First-principles data

Zr2Se (#194), (10-10) surface | r2SCAN+rVV10 | surface energy σ: 1.7 J/m2
InCa2N (#63), neutral N vacancy (V_N) | r2SCAN | change in total supercell magnetisation on introducing a vacancy: 0.00 Bohr magnetons